First-principles data

With revTPSS, we obtain for TiWN (P3m1) (+3% uniaxial strain along [0001]) a density of states within about 0.2 eV of the Fermi level of 0.464 states/eV per atom and a mean Fermi velocity of 5.091 10⁵ m/s.